Computed values

When Mg1 Pd2 Sn1 in No. 139 is calculated with r2SCAN, the elastic shear modulus is 40 GPa and the Young's modulus is 109 GPa.
We ran r2SCAN on Ba1 Nb2 O4 in No. 19 and found that its elastic shear modulus is 65 GPa and its Young's modulus is 171 GPa.
We ran r2SCAN+rVV10 on H1 Mg8 N6 Na2 P8 Rb1 Th6 in No. 139 and found that its elastic shear modulus is 37 GPa and its Young's modulus is 93 GPa.
We ran r2SCAN+rVV10 on Cr2 Li2 O7 in No. 2 and found that its elastic shear modulus is 17 GPa and its Young's modulus is 43 GPa.